Simulation summary

## monoclinic TaScO4 (P21)
MACE-MPA-0 (machine-learned potential) results
elastic Debye temperature: 536.8 K

## cubic CuAl3 (Pm-3m)
PET-OMat-S (machine-learned potential) results
elastic Debye temperature: 353.5 K

## orthorhombic Zr2SrBaO6 (Amm2)
MACE-MPA-0 (machine-learned potential) results
elastic Debye temperature: 497.1 K

## orthorhombic SnSi2Ge3 (Imm2)
PET-OMAD-S (machine-learned potential) results
elastic Debye temperature: 314.3 K

## monoclinic SnC2Si5 (Cm)
MACE-MPA-0 (machine-learned potential) results
elastic Debye temperature: 485.1 K

## cubic Ga4CdZnO8 (F-43m)
DFT (LDA) results
elastic Debye temperature: 494.0 K

## rhombohedral GaIn2AlO6 (R3)
DFT-PBEsol results
elastic Debye temperature: 537.2 K

## InGaAlP3 (Cm)
PET-OMat-S (machine-learned potential) results
elastic Debye temperature: 386.8 K

## monoclinic PbGeSi (Cm)
MACE-MPA-0 (machine-learned potential) results
elastic Debye temperature: 178.5 K

## WMoSO3 (Amm2)
PET-MAD-S 1.6 (machine-learned potential) results
elastic Debye temperature: 485.7 K

## orthorhombic SnGe2SiO8 (Pmmm)
rigid-ion Morse (force field) results
elastic Debye temperature: 739.3 K

## rhombohedral MoZrLiNaO6 (R3)
MACE-MPA-0 (machine-learned potential) results
elastic Debye temperature: 493.7 K